gaseous ZnEt(nBu), name: butyl(ethyl)zinc
functional: binary-encounter-Bethe (BEB) theory on G0W0 levels//ωB97X-D3(BJ)
remark: this method missed its lab check
maximum of the total ionization cross section σ_ion(E) for electron collisions: 21.2 Å²

gaseous GeCl3I, name: trichloroiodogermane
functional: binary-encounter-Bethe (BEB) theory on G0W0 levels//ωB97X-D3(BJ)
remark: this method missed its lab check
maximum of the total ionization cross section σ_ion(E) for electron collisions: 18.1 Å²

gaseous AsOCl3, name: trichlorooxoarsenic
functional: binary-encounter-Bethe (BEB) theory on G0W0 levels//ωB97X-D3(BJ)
remark: this method missed its lab check
maximum of the total ionization cross section σ_ion(E) for electron collisions: 14.1 Å²

gaseous SOBr, name: bromooxosulfur
functional: binary-encounter-Bethe (BEB) theory on G0W0 levels//ωB97X-D3(BJ)
remark: this method missed its lab check
maximum of the total ionization cross section σ_ion(E) for electron collisions: 8.75 Å²

gaseous RuH2(CO)3, name: tricarbonyldihydridoruthenium
functional: binary-encounter-Bethe (BEB) theory on G0W0 levels//ωB97X-D3(BJ)
remark: not checked against measurements
maximum of the total ionization cross section σ_ion(E) for electron collisions: 15.7 Å²
electron ionization (EI) cross-section peak energy: 85 eV

gaseous GeCl3(OSiMe3), name: trichloro(trimethylsiloxy)germane
functional: binary-encounter-Bethe (BEB) theory on Hartree-Fock orbitals with an ωB97M-V threshold
remark: this method missed its lab check
maximum of the total ionization cross section σ_ion(E) for electron collisions: 24.0 Å²

gaseous SiEt(NMe2)2, name: bis(dimethylamido)(ethyl)silicon
functional: binary-encounter-Bethe (BEB) theory on G0W0 levels//ωB97X-D3(BJ)
remark: this method missed its lab check
maximum of the total ionization cross section σ_ion(E) for electron collisions: 27.4 Å²

gaseous AlCl(NMe3), name: chloro(trimethylamine)aluminium
functional: binary-encounter-Bethe (BEB) theory on G0W0 levels//ωB97X-D3(BJ)
remark: this method missed its lab check
maximum of the total ionization cross section σ_ion(E) for electron collisions: 18.8 Å²

gaseous SnFBr3, name: tribromofluorotin
functional: binary-encounter-Bethe (BEB) theory on Hartree-Fock orbitals with an ωB97M-V threshold
remark: this method missed its lab check
maximum of the total ionization cross section σ_ion(E) for electron collisions: 14.6 Å²

gaseous Ga(EtCp)Me2, name: (ethylcyclopentadienyl)dimethylgallium
functional: binary-encounter-Bethe (BEB) theory on G0W0 levels//ωB97X-D3(BJ)
remark: this method missed its lab check
maximum of the total ionization cross section σ_ion(E) for electron collisions: 28.0 Å²

gaseous Si(OtBu)2, name: bis(tert-butoxo)silicon
functional: binary-encounter-Bethe (BEB) theory on G0W0 levels//ωB97X-D3(BJ)
remark: this method missed its lab check
maximum of the total ionization cross section σ_ion(E) for electron collisions: 29.8 Å²

gaseous SiH3(CH2tBu), name: (neopentyl)silane
functional: binary-encounter-Bethe (BEB) theory on Hartree-Fock orbitals with an ωB97M-V threshold
remark: this method missed its lab check
maximum of the total ionization cross section σ_ion(E) for electron collisions: 17.3 Å²

gaseous B(OH)3, name: trihydroxyborane
functional: binary-encounter-Bethe (BEB) theory on Hartree-Fock orbitals with an ωB97M-V threshold
remark: this method missed its lab check
maximum of the total ionization cross section σ_ion(E) for electron collisions: 6.72 Å²

gaseous SiCl(NH2)3, name: triaminochlorosilane
functional: binary-encounter-Bethe (BEB) theory on G0W0 levels//ωB97X-D3(BJ)
remark: this method missed its lab check
maximum of the total ionization cross section σ_ion(E) for electron collisions: 14.8 Å²

gaseous MoOClBr, name: bromochlorooxomolybdenum
functional: binary-encounter-Bethe (BEB) theory on G0W0 levels//ωB97X-D3(BJ)
remark: not checked against measurements
maximum of the total ionization cross section σ_ion(E) for electron collisions: 13.6 Å²
electron ionization (EI) cross-section peak energy: 71 eV

gaseous Ge(NHMe)(NEtMe), name: (ethylmethylamido)(methylamido)germanium
functional: binary-encounter-Bethe (BEB) theory on Hartree-Fock orbitals with an ωB97M-V threshold
remark: this method missed its lab check
maximum of the total ionization cross section σ_ion(E) for electron collisions: 19.1 Å²

gaseous SeEtF, name: ethylfluoroselenium
functional: binary-encounter-Bethe (BEB) theory on Hartree-Fock orbitals with an ωB97M-V threshold
remark: this method missed its lab check
maximum of the total ionization cross section σ_ion(E) for electron collisions: 9.97 Å²

gaseous AuI, name: gold monoiodide
functional: binary-encounter-Bethe (BEB) theory on G0W0 levels//ωB97X-D3(BJ)
remark: not checked against measurements
maximum of the total ionization cross section σ_ion(E) for electron collisions: 12.3 Å²
electron ionization (EI) cross-section peak energy: 62 eV

gaseous Nb(OEt)3, name: triethoxoniobium
functional: binary-encounter-Bethe (BEB) theory on G0W0 levels//ωB97X-D3(BJ)
remark: not checked against measurements
maximum of the total ionization cross section σ_ion(E) for electron collisions: 29.8 Å²
electron ionization (EI) cross-section peak energy: 74 eV

gaseous Ni(OH)(dmamp), name: (1-dimethylamino-2-methyl-2-propoxo)(hydroxo)nickel
functional: binary-encounter-Bethe (BEB) theory on G0W0 levels//ωB97X-D3(BJ)
remark: not checked against measurements
maximum of the total ionization cross section σ_ion(E) for electron collisions: 26.2 Å²
electron ionization (EI) cross-section peak energy: 86 eV

gaseous SbCl3(SMe2), name: trichloro(dimethyl sulfide)antimony
functional: binary-encounter-Bethe (BEB) theory on G0W0 levels//ωB97X-D3(BJ)
remark: this method missed its lab check
maximum of the total ionization cross section σ_ion(E) for electron collisions: 25.5 Å²

gaseous SiI(NMe2)2, name: bis(dimethylamido)iodosilicon
functional: binary-encounter-Bethe (BEB) theory on G0W0 levels//ωB97X-D3(BJ)
remark: this method missed its lab check
maximum of the total ionization cross section σ_ion(E) for electron collisions: 26.2 Å²

gaseous AsH2(CF3), name: (trifluoromethyl)arsine
functional: binary-encounter-Bethe (BEB) theory on Hartree-Fock orbitals with an ωB97M-V threshold
remark: this method missed its lab check
maximum of the total ionization cross section σ_ion(E) for electron collisions: 8.07 Å²

gaseous BiPh, name: phenylbismuth
functional: binary-encounter-Bethe (BEB) theory on G0W0 levels//ωB97X-D3(BJ)
remark: this method missed its lab check
maximum of the total ionization cross section σ_ion(E) for electron collisions: 19.5 Å²